Q: What does r2SCAN+D3(BJ) give for HfTi2Te5Se in Cc?
A: The formation energy from the elements is -0.95 eV atom⁻¹.

Q: What does rev-vdW-DF2 give for a bismuth dopant on a selenium site in tetradymite-type Sb$_{2}$SeTe$_{2}$ (substitution level 1/7) (remark: doubtful: it includes the strain energy of another functional's geometry)?
A: The substitutional energy is 1.51 eV.

Q: What does WC give for Sr$_{2}$Ga$_{2}$Al(010) surface in C2/m, No. 12 (9.2-Å-thick slab) (remark: doubtful: it includes the strain energy of another functional's geometry)?
A: The surface energy per unit area is 0.93 J/m^2.

Task: estimate the rVV10 result for TiSnPtS$_{6}$ in R3, No. 146.
Answer: conduction-band effective mass 1.19 m_0